low-density non-crystalline InGaZnO$_{4}$ (mass density 5.24 g/cm³), O atom (bonded to 1 Ga and 3 Zn; 3.89 Å from the defect) at interstitial H (charge +1; as a hydroxyl; nearest metals Ga at 2.3 Å, Zn at 2.6 Å, Zn at 2.8 Å, Ga at 3.3 Å and In at 3.5 Å) / r²SCAN (remark: such values missed their lab check; a learned potential made the glass) / ¹⁷O quadrupole coupling constant (C_Q): -2.19 MHz / EFG asymmetry parameter η: 0.87
a-InGaZnO (In:Ga:Zn = 5:1:3), O atom (bonded to 4 In at 2.16 to 2.30 Å), melt-quench model no. 2, without defects / r²SCAN (remark: such values missed their lab check; a learned potential made the glass; the sign means little, as η is near 1) / ¹⁷O quadrupole coupling constant (C_Q): -1.59 MHz / EFG asymmetry parameter η: 0.92
a-InGaZnO (In:Ga:Zn = 2:2:1), O atom (bonded to 2 In and 1 Ga; 3.66 Å from the defect) at interstitial H (charge -1; as H on metal; nearest metals In at 1.9 Å, In at 2.0 Å, Ga at 2.6 Å, Ga at 3.1 Å and In at 3.1 Å) / HSE06 on r2SCAN geometries (remark: such values missed their lab check; a learned potential made the glass; usually not the lowest form at this charge) / ¹⁷O quadrupole coupling constant (C_Q): 4.69 MHz
amorphous In-Ga-Zn oxide (In:Ga:Zn = 10:1:1), O atom (bonded to 3 In; 2.95 Å from the defect) at an O vacancy holding one H (charge -1; as H on metal; the missing O was bonded to 2 In and 1 Ga; nearest metals Ga at 2.0 Å, In at 2.7 Å, In at 3.0 Å, In at 3.1 Å and In at 3.4 Å) / LAK on r2SCAN geometries (remark: such values missed their lab check; a learned potential made the glass; it may ionize in a larger cell; metals trap two of the electrons, and in HSE06 such forms are almost never as stable as charge +1; includes a lasting rearrangement of the glass) / ¹⁷O quadrupole coupling constant (C_Q): 5.95 MHz
amorphous In-Zn oxide (In:Zn = 1:5), O atom (neighbours In at 2.10 Å (which has 5 O), Zn at 2.12 Å (4 O), In at 2.15 Å (6 O), In at 2.18 Å (5 O); 2.73 Å from the defect) at interstitial H (charge -1; as H on metal; nearest metals Zn at 1.7 Å, Zn at 1.9 Å, In at 2.5 Å, Zn at 2.6 Å and Zn at 2.7 Å) / LAK on r2SCAN geometries (remark: such values missed their lab check; a learned potential made the glass; usually not the lowest form at this charge) / ¹⁷O quadrupole coupling constant (C_Q): 1.81 MHz / EFG asymmetry parameter η: 0.05
amorphous Ga$_{2}$O$_{3}$, O atom (neighbours Ga at 1.84 Å (which has 4 O), Ga at 1.88 Å (5 O), Ga at 1.95 Å (3 O); 3.14 Å from the defect) at an O vacancy holding one H (charge -1; as H on metal; the missing O was bonded to 3 Ga; nearest metals Ga at 1.6 Å, Ga at 1.6 Å, Ga at 2.1 Å, Ga at 3.3 Å and Ga at 3.4 Å) / r²SCAN (remark: such values missed their lab check; a learned potential made the glass; metals trap two of the electrons, and in HSE06 such forms are almost never as stable as charge +1) / ¹⁷O quadrupole coupling constant (C_Q): 5.66 MHz / EFG asymmetry parameter η: 0.53
a-InGaZnO (In:Ga:Zn = 1:1:2), O atom (bonded to 2 Ga and 1 Zn; 3.19 Å from the defect) at interstitial H (charge -1; as a hydroxyl; nearest metals Ga at 2.5 Å, In at 2.7 Å, Ga at 2.8 Å, In at 3.0 Å and Zn at 3.1 Å) / LAK on r2SCAN geometries (remark: such values missed their lab check; a learned potential made the glass; the structure isn't a minimum in HSE06; metals trap two of the electrons, and in HSE06 such forms are almost never as stable as charge +1; includes a lasting rearrangement of the glass) / ¹⁷O quadrupole coupling constant (C_Q): 5.67 MHz
amorphous In-Ga-Zn oxide (In:Ga:Zn = 3:1:2), O atom (bonded to 2 In and 2 Ga at 1.91 to 2.43 Å), defect-free, quenched sample 7 / LAK on r2SCAN geometries (remark: such values missed their lab check; a learned potential made the glass) / ¹⁷O quadrupole coupling constant (C_Q): 4.56 MHz
amorphous InZnO_x (In/Zn = 1/3), O atom (bonded to 2 In and 2 Zn; 3.27 Å from the defect) at an O vacancy holding one H (charge -1; as H on metal; the missing O was bonded to 1 In and 3 Zn; nearest metals In at 1.4 Å, Zn at 1.8 Å, Zn at 2.1 Å, Zn at 2.7 Å and Zn at 3.3 Å) / LAK on r2SCAN geometries (remark: such values missed their lab check; a learned potential made the glass; it may ionize in a larger cell; metals trap two of the electrons, and in HSE06 such forms are almost never as stable as charge +1) / ¹⁷O quadrupole coupling constant (C_Q): 2.59 MHz